First-principles data

We ran HSE06 on the complex formed by an In substitutional and a Ga substitutional in elemental silicon (Si) (charge -1, spin 1/2, about C3v symmetry, nucleus: Si with 3 Si at 2.34 to 2.35 Å and 1 Ga at 2.37 Å, 2.37 Å from the atom with the most spin, mean of 3 alike) (remark: rough, as it's sensitive to the k-mesh; the isotropic part lacks core polarization) and found that its isotropic part of the ²⁹Si hyperfine tensor is -1.85 MHz and its b(²⁹Si) (A∥ = a + 2b) is -2.28 MHz.